First-principles data

the CaTiN2(100) surface (Pmmn, #59) (t_film = 7.2 Å) was studied in DFT-PBEsol, where its electron affinity equals 2.19 eV.

The point defect S_{I} in a sheet of CaTlTeI (substituted fraction x = 1/9) was studied in HISS (remark: doubtful), where its electron affinity equals 5.72 eV.

Within r²SCAN+D4, the AgBi2S3F(010) surface (P21/m, #11) (t_film = 7.9 Å) is found to have an electron affinity of 3.99 eV.

Within DFT-r2SCAN, a 2D sheet of PtSSe (P-3m1, #164) (2L) (remark: doubtful) is found to have an electron affinity of 5.41 eV.

the Cd2SeTe(100) surface (P4/nmm, #129) (t_film = 4.2 Å) was studied in DFT-r2SCAN, where its electron affinity equals 3.99 eV.

the YScIn2N4(010) surface (P21/m, #11) (t_film = 5.0 Å) was studied in HISS, where its electron affinity equals 2.72 eV.

A 2D sheet of PH4Br (P4/nmm, #129) (2L) was studied in rVV10, where its electron affinity equals 3.62 eV.

Within HISS, the AcSCl(110) surface (F-43m, #216) (t_film = 12.3 Å) is found to have an electron affinity of 1.36 eV.

Within DFT-PBEsol, the Pb5SSe2Te2(010) surface (Immm, #71) (t_film = 9.3 Å) is found to have an electron affinity of 3.93 eV.

the Ca2MgPAs(100) surface (Cmc21, #36) (t_film = 8.4 Å) was studied in DFT-PBEsol, where its electron affinity equals 3.07 eV.

Within r²SCAN+D3(BJ), a 2D sheet of AgPbI3 (Cmc21, #36) (2L) is found to have an electron affinity of 3.69 eV.

the Mg2STe(11-20) surface (R3m, #160) (t_film = 6.4 Å) was studied in r²SCAN+D4+SOC, where its electron affinity equals 2.88 eV.

Within DFT-r2SCAN, the famatinite-type InGa3N4(100) surface (t_film = 9.3 Å) is found to have an electron affinity of 3.90 eV.

Within DFT-r2SCAN, a 2D sheet of InGa2Te2Se (Cm, #8) (2L) is found to have an electron affinity of 3.72 eV.

The (100) surface of SnGeSSe (Pmmn) (8.0 Å film) was studied in DFT-PBEsol, where its electron affinity equals 3.92 eV.

the BaScAgS2Se(110) surface (Cmcm, #63) (t_film = 7.7 Å) was studied in HISS, where its electron affinity equals 2.10 eV.

The point defect Zr_{Hf} (next to 6 S) in a sheet of Hf2SnS5Se (substituted fraction x = 1/6) was studied in DFT-r2SCAN, where its electron affinity equals 5.49 eV.

Within HISS, the La2FeAlO6(100) surface (I4/m, #87) (t_film = 5.4 Å) (remark: not the ground state) is found to have an electron affinity of 2.32 eV.

Within rev-vdW-DF2, a 2D sheet of Zr3SSe5 (P31m, #157) (2L) is found to have an electron affinity of 5.43 eV.

the CsSnSb(110) surface (C2/m, #12) (t_film = 8.4 Å) was studied in HISS, where its electron affinity equals 3.08 eV.

Within DFT-r2SCAN, the CuAl2Se3I(010) surface (Cm, #8) (t_film = 7.8 Å) is found to have an electron affinity of 4.11 eV.

A sheet of MgSn3O4 (C2/m) (1 layer) was studied in DFT (LDA), where its electron affinity equals 2.75 eV.

the ScNbCo2Sb2(010) surface (Pmn21, #31) (t_film = 8.4 Å) was studied in DFT-r2SCAN, where its electron affinity equals 4.17 eV.

Within DFT (LDA), the (100) surface of GaAl2PSb2 (Imm2) (4.2 Å film) is found to have an electron affinity of 3.93 eV.

A (100) film of Mg3Hf2TiN6 (about 13 Å thick (on the ordered crystal's own axes), with Ca for the outermost Mg) was studied in HISS, where its electron affinity equals 1.18 eV.

The (11-20) surface of ZnAlPS (R3m) (17.2 Å film) was studied in mTASK, where its electron affinity equals 2.97 eV.

the CdGe2O5(100) surface (P-1, #2) (t_film = 9.7 Å) was studied in r²SCAN+D3(BJ)-ATM, where its electron affinity equals 4.95 eV.

Within DFT-r2SCAN, the PtGeTe(010) surface (Pca21, #29) (t_film = 6.3 Å) is found to have an electron affinity of 4.63 eV.

Within HSE06+D3, a sheet of Sn5S2Se8 (C2/m) (2 layers) is found to have an electron affinity of 5.04 eV.

Within TM, the Ag2CdSiS3Te(010) surface (Cm, #8) (t_film = 15.7 Å) is found to have an electron affinity of 4.31 eV.

Within DFT-r2SCAN, a neutral S-on-Sn antisite in a sheet of ZrSnS4 (36-atom cell) (remark: doubtful) is found to have an electron affinity of 5.43 eV.

Within r²SCAN+rVV10, the laurionite-type SrHOI(010) surface (t_film = 10.5 Å) is found to have an electron affinity of 1.51 eV.